Simulation summary

| compound | space group | system | method | remark | E_f [eV] |
|---|---|---|---|---|---|
| InAl2BN4 | P-42m, tetragonal | Li(i)^0 center, relative to the pure elements, supercell of 64 atoms | PBEsol | - | 1.23 |
| La5Ga2Sn | I4/mcm | neutral La-on-Ga antisite, 32-atom cell, from the pure elements | SevenNet-0 (machine-learned potential) | - | 1.73 |
| NbRu5NiAl5 | I-4m2, tetragonal | V(Al)^0 center (site 2 of 3), relative to the pure elements, supercell of 24 atoms | optB86b-vdW | doubtful: it includes the strain energy of another functional's geometry | 3.85 |
| La2H2Cl3I | P3m1, trigonal | La(i)^0 center, relative to the pure elements, supercell of 32 atoms | SevenNet-l3i5+D3(BJ) (machine-learned potential) | doubtful: the cells may differ in a second way, such as a distortion that only some of them made, so their differences needn't come from the stated change | -1.42 |
| La4B2N5 | C2/m, monoclinic | V(La)^0 center (10-fold site), relative to the pure elements, supercell of 33 atoms | rSCAN | doubtful: it includes the strain energy of another functional's geometry | 5.12 |
| Ta2Mo | I4/mmm, tetragonal | V(Mo)^0 center, Ta-rich case, periodic cell with 27 atoms | OFR2 | doubtful: it includes the strain energy of another functional's geometry | 2.58 |
| WRuCu2Al6 | Amm2, orthorhombic | Ru(Al)^0 center (site 1 of 6), relative to the pure elements, supercell of 30 atoms | r²SCAN | - | 0.37 |
| ZnGa3Al12 | P4/mmm | neutral Al vacancy (site 1 of 5), 32-atom cell, from the pure elements | r²SCAN+D3(BJ) | doubtful: it includes the strain energy of another functional's geometry | 0.48 |
| AuCu2Sn3 | P-3m1, trigonal | Au(i)^0 center, relative to the pure elements, supercell of 36 atoms | SevenNet-0 (machine-learned potential) | - | 0.17 |
| Zr2NbCN2 | I4/mmm | neutral Zr vacancy, 30-atom cell, from the pure elements | HSE06 | doubtful: it includes the strain energy of another functional's geometry | 3.50 |
| HfTa7C8 | P2/m, monoclinic | V(Ta)^0 center (site 2 of 5), relative to the pure elements, supercell of 32 atoms | r²SCAN+SOC | doubtful: it includes the strain energy of another functional's geometry | 3.99 |
| H3CuZnO3Cl | P21/m, monoclinic | V(H)^0 center (site 1 of 2), relative to the pure elements, supercell of 36 atoms | HSE06 | doubtful: it includes the strain energy of another functional's geometry | 2.96 |